Computed values

Calculations on the Si_Al defect (site 2 of 4) in Ga2Al4AsSb5 [P3m1] (1 of 16 replaced) with HSE06 yield a calculated energy separation between the highest filled and lowest empty states of 0.000 eV. Calculations on ZrSi2-type HfGe2 (110) (film thickness 7.3 Å) with HSE06 yield a near-Fermi-level density of states (DOS, window half-width ≈ 0.2 eV) of 0.329 states/eV per atom. Calculations on Ti2MnIn (110) [P4/mmm] (film thickness 8.5 Å) with r2SCAN-L (remark: doubtful: it includes the strain energy of another functional's geometry) yield a γ_surf of 1.7 J/m². Calculations on SrMgPdZn [R3m] with r2SCAN+SOC yield a near-Fermi-level density of states (DOS, window half-width ≈ 0.4 eV) of 0.474 states/eV per atom. Calculations on the Mo_Pt defect in fluorite-type PtAl2 [Fm-3m] (1 of 16 replaced) with HSE06 yield a near-Fermi-level density of states (DOS, window half-width ≈ 0.4 eV) of 0.335 states/eV per atom. Calculations on the (10-10) surface of Mg2Er [P63/mmc] (5.3 Å film) with PBEsol yield a γ_surf of 0.8 J/m². With PBEsol, we obtain for MoP [Pnma] a heat of formation of -0.7 eV/atom. With MS-PBEl, we obtain for TiNbSi4 (110) [C2/m] (film thickness 10.2 Å) a work function of 3.5 eV. Calculations on a (001) thin film of SrS (thickness of about 15 Å, with substitution of the outermost Sr by Pb) with LAK yield an ionization potential of 4.8 eV. With PBEsol+DMFT, we obtain for CoNiAs (10-10) [P-62m] (film thickness 5.2 Å) a calculated band-gap energy of 0.0 eV. Calculations on the V_Ti^0 defect (site 2 of 2) in Zr2Ti4MoN7 [P-1] (supercell of 42 atoms) with HSE06 yield a near-Fermi-level density of states (DOS, window half-width ≈ 0.4 eV) of 0.297 states/eV per atom. With r2SCAN+rVV10, we obtain for Sc5ZrRh6 (010) [Cmmm] (film thickness 13.5 Å) a γ_surf of 1.9 J/m². With r2SCAN, we obtain for a (0001) thin film of TaAlSi (thickness of about 11 Å, with substitution of the outermost Al by Ge) (remark: doubtful: the average over energy may be far from the value at the Fermi level itself, and can even change the other way) a near-Fermi-level density of states (DOS, window half-width ≈ 0.2 eV) of 0.504 states/eV per atom. With r2SCAN, we obtain for Zr3SnTe8 [P63mc] an a-axis length of 8.238 angstrom and a lattice constant c of 13.67 angstrom. Calculations on CoPt3 (111) [Pm-3m] (film thickness 6.6 Å) with r2SCAN (remark: doubtful) yield a near-Fermi-level density of states (DOS, window half-width ≈ 0.2 eV) of 0.949 states/eV per atom and a spin polarization near the Fermi level of -30.94 %. Calculations on ScPd4Au5 (001) [P-1] (film thickness 12.1 Å) with HSE06 yield a work function of 4.9 eV. With HSE06, we obtain for the O_i^0 defect in Ba2ScFeO6 [Fm-3m] (relative to the pure elements, supercell of 40 atoms) (remark: not the ground state; doubtful: it includes the strain energy of another functional's geometry) a formation energy of 2.0 eV. Calculations on the Mn_Ti defect in ZrTiMoCu [F-43m] (1 of 8 replaced) with r2SCAN yield a near-Fermi-level density of states (DOS, window half-width ≈ 0.4 eV) of 0.706 states/eV per atom, a spin polarization near the Fermi level of 4.43 %, a cell spin magnetic moment of 4.728 μ_B and a maximum local spin moment of 3.786 μ_B. With rVV10, we obtain for a sheet of TaW2S4Se2 [Cm] (1 layer) a near-Fermi-level density of states (DOS, window half-width ≈ 0.2 eV) of 0.378 states/eV per atom. With PBEsol, we obtain for ordered Mg0.5Hg0.5PbSSe [P2/m] (remark: doubtful) an average nearest-neighbour interatomic distance of 2.753 angstrom. With HSE06, we obtain for the Hg_S^0 defect (next to 3 Cd and 1 Hg) in ordered Cd0.875Hg0.125S0.25Se0.75 [P3m1] (supercell of 32 atoms) a calculated largest E_g near the Fermi energy of 1.558 eV, a cell spin magnetic moment of 0.000 μ_B and a maximum local spin moment of 0.000 μ_B. Calculations on Ta6W5Al (001) [Immm] (film thickness 6.8 Å) with r2SCAN+rVV10 yield a near-Fermi-level density of states (DOS, window half-width ≈ 0.2 eV) of 0.852 states/eV per atom. Calculations on the Sb_In^0 defect in InSb2O4Br [P4/mmm] (supercell of 32 atoms) with M06-2X yield a calculated largest E_g near the Fermi energy of 4.322 eV and a calculated energy separation between the highest filled and lowest empty states of 4.322 eV. Calculations on Ca3LaNi8 [R3m] with optPBE-vdW yield a near-Fermi-level density of states (DOS, window half-width ≈ 0.4 eV) of 0.765 states/eV per atom. Calculations on Al substituting for Ge in Zr2TiGeO8 [I-4] (1 in 4) with LDA (remark: doubtful: the moment doesn't fit the electron count, so bands are partly filled on this k-mesh) yield a cell spin magnetic moment of 0.549 μ_B and a maximum local spin moment of 0.043 μ_B. Calculations on the (100) surface of CsLiCu2Br4 [I222] (9.8 Å film) with HISS+SOC yield a calculated band-gap energy of 4.7 eV. Experiment gives undoped Zn2TiO4 (cubic inverse spinel, Fd-3m) an optical gap of 3.56 eV (direct Tauc plot, phase assigned within multiphase powder, diffuse reflectance Tauc plot). With r2SCAN, we obtain for Co substituting for Zn (6-fold site) in Zn2TiO4 [P4322] (1 in 8) a calculated largest E_g near the Fermi energy of 1.404 eV and a calculated energy separation between the highest filled and lowest empty states of 1.404 eV. Calculations on BaFeO6I (11-20) [P312] (film thickness 7.9 Å) with HSE12s (remark: not the ground state) yield an electron affinity (EA) of 5.9 eV. With SevenNet-l3i5+D3(BJ) (machine-learned potential), we obtain for Ag3AuIn4O8 [R-3m] a single-crystal elastic constant C44 of 12.17 GPa, a highest zone-center phonon frequency of the computed cell of 586.6 1/cm, an AgInO2–AuInO2 mixing energy (R-3m endmembers as reference) of -8.365 meV atom⁻¹, a VRH Poisson's ratio of 0.388, a longitudinal wave velocity of the polycrystalline aggregate of 4.562 km/s and a polycrystalline transverse sound velocity of 1.954 km/s. Calculations on the V_In^0 defect in FrTl2In [P21/m] (supercell of 32 atoms) with HSE12s yield a near-Fermi-level density of states (DOS, window half-width ≈ 0.4 eV) of 0.440 states/eV per atom. With r2SCAN0, we obtain for Na4Zn2TiSnS2Se6 [Cm] a calculated band-gap energy of 2.5 eV. Calculations on the (100) surface of Cr5Co [Cmmm] (7.9 Å film) with r2SCAN (remark: doubtful) yield a near-Fermi-level density of states (DOS, window half-width ≈ 0.2 eV) of 0.717 states/eV per atom, a spin polarization near the Fermi level of 16.10 % and a maximum local spin moment of 2.721 μ_B.